First-principles data

compound	space group	case	method	remark	result	lab value
Mg6S3SeTe2	P3m1, No. 156	-	PET-OMat-S (machine-learned potential)	-	V/N 27 Å^3/atom	-
SrRuO3	I4/mcm	-	PBE	-	cell parameter a 5.560 Å; c-axis lattice parameter 8.045 Å; mass density 6.322 g/cm³; average nearest-neighbor distance ⟨dNN⟩ 2.116 Å; smallest first-neighbour distance of oxygen 2.000 Å; longest O bond length in the first coordination shell 2.011 Å	SrRuO3 (orthorhombic, Pnma): density 6.484 g/cm³
AgBiS2 (silver bismuth sulfide)	R-3m, No. 166	-	PBE	-	calculated VBM–CBM gap 0.5 eV	AgBiS2 (phase not stated): optical gap 0.9 eV (reflectivity)
NiCu4Al2	R3m, No. 160	+0.75% (0001) biaxial strain	EAM (force field)	doubtful: it relaxed to a cell whose proportions differ from the given one's by over 8%	E_strained − E_unstrained 0.606 meV atom⁻¹; ⟨σ∥⟩ (tension positive) 0.976 GPa	-